Calculated properties

According to transition-state theory on r2SCAN+rVV10 (no better than guessing on published processes), the initial uptake of tetrakis(dimethylamido)hafnium after the inhibitor bis(dimethylamino)dimethylsilane (100 Pa; a layer with a one-molecule gap in each cell wherever it stays) on pair of bare W(110) and, as its reference, amorphous HfO2 with 6.7 OH/nm² (P_prec = 10 Pa) (remark: this method missed its lab check on sticking probabilities; first steps on ideal surfaces, not a film's selectivity; one patch of a glass that a learned potential made; this approach missed its lab check on selectivity; uptake on HfO2 may be too high; uptake on W(110) may be too high) has a log10 of the uptake rate ratio of W(110) to HfO2 at 150 °C of 0.0, a log10 of the uptake rate ratio of W(110) to HfO2 at 250 °C of 0.0 and a log10 of the uptake rate ratio of W(110) to HfO2 at 350 °C of 0.0.